Calculated properties

With r2SCAN-D4/SMD//B3LYP-D4, we obtain for the aqueous cleavage of the In-O bond of In(OH)2(H2O)-OSn(OH)3 (a cluster model of an oxide of In, Ga, Zn or Sn, such as IGZO or ITO) by HCl (with 3 extra waters treated explicitly, 1 mol L⁻¹ preassembled etchant, metal first coordinates the incoming group) (remark: this method missed its lab check; includes the metal's uptake of water; the metal may hold too few waters; forms with a further bridge, which can be much lower, were left out) a Gibbs energy of the reactant complex relative to the separated reactants (25 °C) of -128.5 kJ/mol, a Gibbs energy of the first transition state relative to the separated reactants (In-Cl forms, 25 °C) of -94.1 kJ/mol, a Gibbs energy of the intermediate relative to the separated reactants (with the bond whole and a new group other than water on the metal, 25 °C) of -149.8 kJ/mol, a Gibbs energy of the second transition state relative to the separated reactants (In-O breaks, 25 °C) of -110.7 kJ/mol and a Gibbs energy of the product complex relative to the separated reactants (25 °C) of -114.5 kJ/mol.
With r2SCAN with HSE06 band edges, we obtain for Cl on N's site in BN [F-43m] (in the growth that favours it most, with chemical potentials relative to the elements of -1.49 eV for Cl and -2.63 eV for N) (remark: not converged with the cell's size; an unsure finite-size correction; not checked against measurements) a formation energy with Fermi level at valence band top (charge +2) of 2.19 eV and a formation energy with Fermi level in mid gap of 7.98 eV.
With DD-PBE0, we obtain for oxygen vacancy in amorphous gallium–zinc oxide (Ga:Zn atomic ratio 2:1) (independent structural model 4 with 168 atoms) (remark: a learned potential made the glass; not checked against measurements) a transition level below conduction band (+2/0, between each charge's most stable site) of 0.92 eV.
With harmonic transition-state theory on rev-vdW-DF2, we obtain for the reaction Ni(PF3)4* → Ni(PF3)3* + PF3* on Al/Ni-terminated NiAl(110) precovered with 4.9 Al(CH3) per nm² (1.64 nm² cell) (remark: this method missed its lab check on clean surfaces' barriers; any barrier to entering the layer is left out; only an estimate, as no saddle converged) a log10 of the reaction probability per collision from the gas (300 °C, if the layer doesn't block it) of -6.9.
With r2SCAN+rVV10, we obtain for a slab model of the orthorhombic Pca21 ZrO2 (101) surface (free-standing, 8 cation layers) (P ∥ c, 2 H2O(ads) per face and 1 H⁺ transferred (+ face → − face) per 37 Å² cell) (remark: not checked against measurements) a spacing between cation layers 1 and 2 (counted from the polarization's positive face) of 1.730 Å, a spacing between cation layers 2 and 3 (counted from the polarization's positive face) of 1.885 Å, a spacing between cation layers 3 and 4 (counted from the polarization's positive face) of 1.802 Å, a spacing between cation layers 4 and 5 (counted from the polarization's positive face) of 1.843 Å, a spacing between cation layers 5 and 6 (counted from the polarization's positive face) of 1.820 Å and a spacing between cation layers 6 and 7 (counted from the polarization's positive face) of 1.841 Å.
With ωB97M-V without VV10//ωB97X-D3(BJ), we obtain for gaseous OsF (name: osmium monofluoride) (remark: not checked against measurements) a mean static electronic polarizability of 7.50 Å³.
With LAK on r2SCAN geometries, we obtain for a Zn atom (bonded to 5 O; 3.85 Å from the defect) at an O vacancy (charge +2; the missing O was bonded to 2 In and 1 Ga; nearest metals In at 2.2 Å, Ga at 2.5 Å, Zn at 3.2 Å, Zn at 3.3 Å and In at 3.3 Å) in amorphous In-Ga-Zn oxide (In:Ga:Zn = 5:1:6) (remark: such values missed their lab check; a learned potential made the glass; includes a lasting rearrangement of the glass) a quadrupole coupling C_Q of ⁶⁷Zn of 16.9 MHz.
With LAK on r2SCAN geometries, we obtain for an O atom (bonded to 2 In and 1 Ga; to 2 In, 1 Ga and 1 Zn without the defect; 2.99 Å from the defect) at an O vacancy (charge +2; the missing O was bonded to 3 In; nearest metals In at 2.5 Å, In at 2.5 Å, In at 2.5 Å, In at 3.3 Å and Zn at 3.4 Å) in amorphous oxide with a metal composition of In:Ga:Zn = 2:1:2 (remark: such values missed their lab check; a learned potential made the glass; includes a lasting rearrangement of the glass) a quadrupole coupling C_Q of ¹⁷O of 4.15 MHz.